According to r²SCAN, K4Ag2Au2Se3S in Imm2 has a bulk modulus B of 35 GPa.
According to r²SCAN, CoNiInSb in Pmma, no. 51 has a bulk modulus B of 114 GPa.